Computed values

Task: estimate the HSE06+SOC result for electron transport in SnTi₂CaO₆ [Amm2, #38].
Answer: Seebeck coefficient at 300 K (doping 1e+18 per cm³) -611 μV/K, Seebeck coefficient at 300 K (doping 1e+19 per cm³) -414 μV/K, Seebeck coefficient at 300 K (doping 1e+20 per cm³) -222 μV/K and Seebeck coefficient at 300 K (doping 1e+21 per cm³) -58 μV/K

Task: estimate the HSE06+SOC result for RhSn [P213].
Answer: undoped Seebeck coefficient (300 K) 33 μV/K, undoped Seebeck coefficient (600 K) 44 μV/K and undoped Seebeck coefficient (900 K) 40 μV/K